{"compound": "Ti-Fe-Ni-Al compound TiFeNiAl", "space_group": "F-43m, cubic", "system": "biaxial ε∥ = +1.5%, (001) plane", "method": "EAM (force field)", "remark": "without LO-TO splitting", "highest-frequency Γ mode without LO–TO splitting [1/cm]": 271}
{"compound": "lutetium indium tin oxide Lu2InSn3O6", "space_group": "C2/m, monoclinic", "system": "biaxial ε∥ = -2%, (010) plane", "method": "GGA-PBEsol", "remark": "without LO-TO splitting", "highest-frequency Γ mode without LO–TO splitting [1/cm]": 572}
{"compound": "rock salt PbSe", "system": "under +1.8% shear between [001] and [110]", "experimental value": "unstrained PbSe (NaCl type, Fm-3m): zone-centre TO phonon 44 cm⁻¹ (77 K)", "method": "optB88-vdW", "remark": "without LO-TO splitting", "highest-frequency Γ mode without LO–TO splitting [1/cm]": 48}
{"compound": "VIr3", "space_group": "Pm-3m", "system": "at 9 GPa", "method": "GGA-PBEsol", "remark": "without LO-TO splitting", "highest-frequency Γ mode without LO–TO splitting [1/cm]": 197}
{"compound": "rubidium sodium phosphide Rb2NaP", "space_group": "P63/mmc, hexagonal", "system": "biaxial ε∥ = -1.5%, (0001) plane", "method": "PET-OMAD-S (machine-learned potential)", "remark": "without LO-TO splitting", "highest-frequency Γ mode without LO–TO splitting [1/cm]": 183}
{"compound": "ordered Ta0.5Nb0.5", "space_group": "Cmmm, orthorhombic", "method": "GGA-PBEsol", "remark": "without LO-TO splitting", "highest-frequency Γ mode without LO–TO splitting [1/cm]": 167}
{"compound": "Pt-Ni-Ag-Al compound PtNiAgAl3", "space_group": "P4mm, tetragonal", "method": "MACE-MPA-0 (machine-learned potential)", "remark": "doubtful: it relaxed to a cell whose proportions differ from the given one's by over 8%; without LO-TO splitting", "highest-frequency Γ mode without LO–TO splitting [1/cm]": 315}
{"compound": "CaAgI5Br", "space_group": "P1, triclinic", "method": "PET-OMAD-S (machine-learned potential)", "remark": "without LO-TO splitting", "highest-frequency Γ mode without LO–TO splitting [1/cm]": 188}